formula  symmetry  case  theory  remark  formation energy E$_{f}$ [eV]
W3Si5C8  Pm  neutral W vacancy (site 1 of 3), 64-atom cell, from the pure elements  optPBE-vdW  doubtful: it includes the strain energy of another functional's geometry  1.8
VZn3Ga3  R-3m  neutral Zn-on-V antisite, 28-atom cell, from the pure elements  MS-B86bl  doubtful: it includes the strain energy of another functional's geometry  2.6
Ba$_{2}$SrZn$_{2}$Ga$_{2}$  R$\bar{3}$m, rhombohedral  neutral barium-on-strontium antisite ($\mathrm{Ba_{Sr}}$), vs. pure elements, 28 atoms/cell  r²SCAN+rVV10  -  0.2
TiTa$_{3}$O$_{6}$  R$\bar{3}$, rhombohedral  neutral native tantalum interstitial ($\mathrm{Ta_{i}}$), vs. pure elements, 40 atoms/cell  MACE-MPA-0+D3(BJ) (machine-learned potential)  -  2.9
ZrTi3NbN5  R3m  neutral Ti vacancy (site 3 of 3), 40-atom cell, from the pure elements  DFT-r2SCAN  doubtful: the cells may differ in a second way, such as a distortion that only some of them made, so their differences needn't come from the stated change  3.0
Pd3AuP8  R-3  neutral P vacancy (next to 1 Au, 1 P and 2 Pd), 24-atom cell, from the pure elements  DFT-r2SCAN  -  1.5
Pb2CdSe3  P-3m1  neutral Se vacancy (next to 6 Pb), 24-atom cell, from the pure elements  DFT-r2SCAN  -  2.5
Sr$_{2}$Au$_{4}$ZnGe$_{3}$  P$\bar{4}$m2, tetragonal  neutral gold vacancy defect ($\mathrm{v_{Au}}$) (site 3 of 3), vs. pure elements, 30 atoms/cell  DFT (LDA)  doubtful: it includes the strain energy of another functional's geometry  1.6
MoCuAl$_{2}$  Cmmm, orthorhombic  neutral molybdenum-on-copper antisite ($\mathrm{Mo_{Cu}}$), vs. pure elements, 32 atoms/cell  DFT-r2SCAN  -  0.9
Ni$_{6}$AlTe$_{2}$  Cm, monoclinic  neutral native tellurium interstitial ($\mathrm{Te_{i}}$), vs. pure elements, 36 atoms/cell  r²SCAN+rVV10  doubtful: it includes the strain energy of another functional's geometry  2.4
GeS  -  neutral germanium vacancy defect ($\mathrm{v_{Ge}}$) in a sheet, supercell of 32 atoms, under germanium-rich conditions  DFT-r2SCAN  -  2.4
PtPdSi  Pnma, orthorhombic  neutral palladium-on-platinum antisite ($\mathrm{Pd_{Pt}}$), vs. pure elements, 24 atoms/cell  rMS-RPBEl  doubtful: it includes the strain energy of another functional's geometry  0.1
La$_{2}$Au$_{3}$Al$_{4}$Ge  P$\bar{4}$m2, tetragonal  neutral aluminum vacancy defect ($\mathrm{v_{Al}}$) (site 2 of 3), vs. pure elements, 30 atoms/cell  MACE-MPA-0 (machine-learned potential)  -  1.8
Ni$_{6}$AgS$_{8}$  R$\bar{3}$, rhombohedral  neutral sulfur vacancy defect ($\mathrm{v_{S}}$) (next to 4 Ni), vs. pure elements, 30 atoms/cell  r²SCAN+rVV10  doubtful: it includes the strain energy of another functional's geometry  1.1
Zr$_{2}$O  P312, trigonal  neutral zirconium vacancy defect ($\mathrm{v_{Zr}}$) (site 1 of 2), supercell of 36 atoms, under zirconium-rich conditions  DFT-HSE06  doubtful: it includes the strain energy of another functional's geometry  2.6
Zr$_{2}$MoB$_{6}$  P6/mmm, hexagonal  neutral native boron interstitial ($\mathrm{B_{i}}$), vs. pure elements, 27 atoms/cell  PET-OMat-S (machine-learned potential)  -  4.0
TiMo$_{3}$S$_{2}$Se$_{6}$  P3m1, trigonal  neutral sulfur vacancy defect ($\mathrm{v_{S}}$) (site 2 of 2), vs. pure elements, 48 atoms/cell  DFT-HSE06  doubtful: it includes the strain energy of another functional's geometry  3.5
CaGa$_{2}$As$_{2}$O$_{7}$  R32, rhombohedral  neutral oxygen vacancy defect ($\mathrm{v_{O}}$) (2-fold site), vs. pure elements, 36 atoms/cell  DFT-HSE06  -  3.3
Al2PAs  P-4m2  neutral P vacancy, 32-atom cell, from the pure elements  MACE-MPA-0 (machine-learned potential)  -  3.6
Ga$_{4}$PAs$_{2}$Sb  Pm, monoclinic  neutral gallium vacancy defect ($\mathrm{v_{Ga}}$) (next to 3 As and 1 Sb), vs. pure elements, 32 atoms/cell  MACE-MPA-0 (machine-learned potential)  -  1.6
Ba$_{2}$Au  I4/mcm, tetragonal  neutral gold vacancy defect ($\mathrm{v_{Au}}$), supercell of 24 atoms, under barium-rich conditions  DFT-r2SCAN  -  0.2
Mg$_{2}$VI$_{6}$  P$\bar{3}$1m, trigonal  neutral fluorine interstitial ($\mathrm{F_{i}}$), vs. pure elements, 27 atoms/cell  rVV10  -  -2.7
Pt$_{2}$AgSe$_{4}$  P2/m, monoclinic  neutral silver vacancy defect ($\mathrm{v_{Ag}}$), vs. pure elements, 28 atoms/cell  PET-OMat-S (machine-learned potential)  -  0.4
Ti6CuGa2  P-62m  neutral Ga vacancy, 27-atom cell, from the pure elements  TM  doubtful: it includes the strain energy of another functional's geometry  3.3